Calculated properties

Q: What does PET-MAD-S 1.6 (machine-learned potential) give for NbW2Mo3 (C2/m) (+0.8% biaxial strain in the (010) plane)?
A: The cell volume per atom is 16.3 Å³ per atom.